| compound | space group | case | method | remark | result |
|---|---|---|---|---|---|
| gallium nitride | F-43m, #216 | in shear on (111) along [1-10], other stresses relaxed | r2SCAN | - | stiffness of the softest long-wavelength acoustic wave (at 35% shear strain) 7.8 GPa |
| bare rutile TiO2(110) | - | ordered monolayer of the phosphonic acid C11H23O3P (R-PO(OH)2 → RPO3H* + H*, R = undec-10-enyl, H* on a surface anion) | rev-vdW-DF2 | not checked against measurements; sensitive to the slab's thickness; a small difference, which magnifies errors; at one density or more, not every molecule is bonded to the surface; at one density or more, protons moved, so the layer isn't quite the equation's product | reaction energy per added molecule (on going from 3.49 to 5.23 per nm², negative if favourable) -1.7 eV |
| single Co adatom on Cu(100) with 0.25 ML Ge substituted into the top layer | - | - | transition-state theory on PBEsol with r2SCAN+rVV10's prefactor | not checked against measurements; the adatom is metastable, as it's lower once it enters or rearranges the surface; the added element's arrangement is assumed | rate per path of hopping in the easiest direction (25 °C) 0.00048 s⁻¹; rate per path of hopping in the easiest direction (100 °C) 0.79 s⁻¹; rate per path of hopping in the easiest direction (250 °C) 3600 s⁻¹; rate per path of hopping in the easiest direction (400 °C) 390000 s⁻¹ |
| rhombohedral LaAlO3 | R-3c | Co on Al's site, net spin 2 μB at charge 0 and 3 μB at charge -1, in a metastable form at charge 0 | r2SCAN | a lower electronic state was found; such values missed their lab check | emission width at 0 K (electron capture at charge 0) 0.59 eV; emission width at 0 K (hole capture at charge -1) 0.55 eV |